According to PBEsol on r²SCAN+rVV10 geometries, a t-Hf0.5Zr0.5O2 (112) slab in vacuum (P42/nmc, 8 cation layers) (bare 2×1 slab, Hf and Zr on alternating cation planes, indices based on a 3.6 × 3.6 × 5.2 Å unit cell) (remark: not checked against measurements; it may have no barrier to the lower form; only metastable) has a surface energy (mean of both faces) of 1.6 J/m2, an energy relative to the bulk monoclinic (P21/c) phase of 571.0 meV per cation and a magnitude of the difference between its faces' vacuum levels of 0.00 eV.